{"formula": "orthorhombic GePt₂Sc", "sg": "Cmcm", "xc": "GGA-PBEsol", "density of states within about 0.4 eV of the Fermi level [states/eV per atom]": 0.304, "shear modulus (Hill average) [GPa]": 61.61, "Young's modulus (Hill average) [GPa]": 165.6, "highest zone-centre vibration of the computed cell [cm⁻¹]": 285.4, "Poisson's ratio (Hill average)": 0.344, "longitudinal speed of sound in a polycrystal [km/s]": 4.476}
{"formula": "rhombohedral Hf₃O₄Zr₉", "sg": "R32", "xc": "r²SCAN", "density of states within about 0.4 eV of the Fermi level [states/eV per atom]": 0.534}
{"formula": "tetragonal Co₃Fe₂Pt₅", "sg": "P4/mmm", "xc": "LDA", "density of states within about 0.4 eV of the Fermi level [states/eV per atom]": 1.202, "spin polarisation near the Fermi level [%]": -39.38, "largest spin moment on one atom [μB]": 2.752}
{"formula": "tetragonal InPd₄Sr₂Zn₃", "sg": "P4̄m2", "case": "neutral missing Sr atom, supercell of 30 atoms", "xc": "HSE", "density of states within about 0.4 eV of the Fermi level [states/eV per atom]": 0.302}
{"formula": "rhombohedral Ta₂W₅", "sg": "R3̄m", "case": "substitutional Hf on the W site (next to 4 Ta and 4 W), sublattice concentration 1/20", "xc": "r²SCAN", "density of states within about 0.4 eV of the Fermi level [states/eV per atom]": 0.484}
{"formula": "cubic NbW₃", "sg": "Fm3̄m", "case": "neutral missing W atom (next to 4 Nb and 4 W), supercell of 32 atoms", "xc": "HISS", "density of states within about 0.4 eV of the Fermi level [states/eV per atom]": 0.403}
{"formula": "tetragonal AgGa₂Se₄", "sg": "I4̄", "xc": "TM", "density of states within about 0.4 eV of the Fermi level [states/eV per atom]": 0.643}
{"formula": "MgAgF4", "sg": "P21/c", "case": "neutral F vacancy (3-fold site), 24-atom cell", "xc": "rev-vdW-DF2", "density of states within about 0.4 eV of the Fermi level [states/eV per atom]": 0.351}
{"formula": "monoclinic Ba₂CaIn₂Sb₄", "sg": "C2/m", "case": "neutral Ba antisite on the Ca site, supercell of 36 atoms", "xc": "HSE", "density of states within about 0.4 eV of the Fermi level [states/eV per atom]": 0.190}
{"formula": "Ca2AuAg", "sg": "Fm-3m", "case": "Cu substituting for Au, 1 in 8", "xc": "GGA-PBEsol", "density of states within about 0.4 eV of the Fermi level [states/eV per atom]": 0.619}
{"formula": "tetragonal Au₄Ba₃La", "sg": "P4/mmm", "case": "neutral La antisite on the Ba site (8-fold site), supercell of 32 atoms", "xc": "HISS", "density of states within about 0.4 eV of the Fermi level [states/eV per atom]": 0.644}
{"formula": "orthorhombic O₂S₃SeTe₂Zn₈", "sg": "Pmm2", "xc": "MS0", "density of states within about 0.4 eV of the Fermi level [states/eV per atom]": 0.096}